According to a dielectric-dependent hybrid+SOC, NaTa0.5Nb0.5O3/KTa0.5Nb0.5O3 on SrTiO3(001) (remark: this method failed a lab check: barrier for electrons) has an electron barrier from the first layer into the second of -0.455 eV.
At the HSE06+SOC level, the junction between GaAs and In0.1875Al0.25Ga0.5625P, strained to GaAs (001) shows an electron barrier from the first layer into the second of 0.128 eV, a hole barrier from the first layer into the second of 0.505 eV, a calculated first layer's gap of 1.30 eV and a calculated second layer's gap of 1.94 eV.
According to HSE06+SOC, In0.5Al0.0625Ga0.4375Sb/In0.5Al0.0625Ga0.4375As0.375Sb0.625 on In0.375Ga0.625Sb(001) has an electron barrier from the first layer into the second of -0.297 eV, a hole barrier from the first layer into the second of 0.125 eV, a calculated first layer's gap of 0.341 eV and a calculated second layer's gap of 0.169 eV.
At the HSE06+SOC level, the junction between In0.3125Ga0.6875As0.9375P0.0625 and InP, strained to InP (001) shows an electron barrier from the first layer into the second of 0.252 eV, a hole barrier from the first layer into the second of 0.505 eV, a calculated first layer's gap of 0.628 eV and a calculated second layer's gap of 1.38 eV.
According to HSE06+SOC, the junction between GaAsP (P content 75%) and InAlP (In content 6.25%), strained to In0.1875Ga0.8125P (001) has an electron barrier from the first layer into the second of -0.538 eV, a hole barrier from the first layer into the second of 0.694 eV, a calculated first layer's gap of 2.02 eV and a calculated second layer's gap of 2.18 eV.
At the HSE06+SOC level, the junction between In0.0625Al0.9375As0.1875Sb0.8125 and In0.25Ga0.75As0.1875Sb0.8125, strained to AlP0.25Sb0.75 (001) shows an electron barrier from the first layer into the second of -0.515 eV, a hole barrier from the first layer into the second of -0.499 eV, a calculated first layer's gap of 1.40 eV and a calculated second layer's gap of 0.384 eV.
According to HSE06+SOC, GaAs/Al0.375Ga0.625As0.25P0.75 on GaAs(001) has an electron barrier from the first layer into the second of 0.0571 eV, a hole barrier from the first layer into the second of 0.428 eV, a calculated first layer's gap of 1.30 eV and a calculated second layer's gap of 1.79 eV.
According to HSE06+SOC, the junction between ZnCdSe (Zn content 31.25%) and Cd0.375Mg0.625S0.1875Se0.8125, strained to InP (001) has an electron barrier from the first layer into the second of 0.537 eV, a hole barrier from the first layer into the second of 0.581 eV, a calculated first layer's gap of 1.56 eV and a calculated second layer's gap of 2.67 eV.
At the HSE06+SOC level, the junction between InP and AlAs0.3125P0.1875Sb0.5, strained to InP (001) shows an electron barrier from the first layer into the second of 0.499 eV, a hole barrier from the first layer into the second of -0.380 eV, a calculated first layer's gap of 1.38 eV and a calculated second layer's gap of 1.50 eV.
At the HSE06+SOC level, the junction between CdSe and Zn0.1875Cd0.8125Se0.375Te0.625, strained to CdSe0.875Te0.125 (001) shows an electron barrier from the first layer into the second of 0.434 eV, a hole barrier from the first layer into the second of -0.600 eV, a calculated first layer's gap of 1.35 eV and a calculated second layer's gap of 1.18 eV.
At the HSE06+SOC level, the junction between InGaAs (In content 68.75%) and In0.4375Al0.5Ga0.0625As0.375P0.625, strained to InP (001) shows an electron barrier from the first layer into the second of 0.850 eV, a hole barrier from the first layer into the second of 0.456 eV, a calculated first layer's gap of 0.477 eV and a calculated second layer's gap of 1.78 eV.
At the a dielectric-dependent hybrid+SOC level, YGaO3/Ca0.5Pb0.5TiO3 on YGaO3(001) (remark: this method failed a lab check: barrier for electrons) shows an electron barrier from the first layer into the second of -2.43 eV.
At the HSE06+SOC level, the junction between AlGaAs (Al content 50%) and InGaP (In content 56.25%), strained to GaAs (001) shows an electron barrier from the first layer into the second of -0.279 eV, a hole barrier from the first layer into the second of 0.158 eV, a calculated first layer's gap of 1.96 eV and a calculated second layer's gap of 1.84 eV.
At the HSE06+SOC level, the junction between GaAsSb (Sb content 25%) and In0.25Al0.25Ga0.5As0.9375Sb0.0625, strained to GaAs (001) shows an electron barrier from the first layer into the second of -0.0248 eV, a hole barrier from the first layer into the second of 0.304 eV, a calculated first layer's gap of 0.941 eV and a calculated second layer's gap of 1.22 eV.
At the HSE06+SOC level, the junction between SiGe (Ge content 87.5%) and GeSn (Sn content 6.25%), strained to Si0.5Ge0.5 (110) shows an electron barrier from the first layer into the second of -0.205 eV, a hole barrier from the first layer into the second of -0.268 eV, a calculated first layer's gap of 0.736 eV and a calculated second layer's gap of 0.263 eV.
At the HSE06+SOC level, the junction between InAsSb (Sb content 12.5%) and In0.3125Al0.6875As0.5Sb0.5, strained to InAs (001) shows an electron barrier from the first layer into the second of 1.10 eV, a hole barrier from the first layer into the second of 0.0796 eV, a calculated first layer's gap of 0.136 eV and a calculated second layer's gap of 1.32 eV.